Calculated properties

With GGA-PBE, we obtain for LiB2F7 [#5] an average volume per atom of 11.9 Å3/atom.
With r2SCAN+rVV10, we obtain for CsZrCl3 [#194] an average volume per atom of 28.3 Å3/atom.
Calculations on Ac2Ti3Si2O13 [#8] with r²SCAN yield an average volume per atom of 12.7 Å3/atom.
Calculations on BiCu2I5 [#87] with r2SCAN+rVV10 yield an average volume per atom of 34.0 Å3/atom.
Calculations on Cs3Sc2Br9 [P-3m1] with GGA-PBE yield an average volume per atom of 36.9 Å3/atom.
Calculations on Cr2MnB3 [Cmcm] with r²SCAN yield an average volume per atom of 8.3 Å3/atom.
Calculations on Mn2(CO3)(SO3) [#146] with r2SCAN+U yield an average volume per atom of 11.1 Å3/atom.
Calculations on AgTcCl6 [#7] with r2SCAN+rVV10 yield an average volume per atom of 23.0 Å3/atom.
With r²SCAN, we obtain for Ta2CN [P63/mmc] an average volume per atom of 11.1 Å3/atom.
With optB86b-vdW, we obtain for Si6HBr [#160] an average volume per atom of 20.9 Å3/atom.
With r²SCAN, we obtain for LiInSnO4 [#74] an average volume per atom of 12.7 Å3/atom.
Calculations on Ho3Al10 [#71] with GGA-PBE yield an average volume per atom of 19.5 Å3/atom.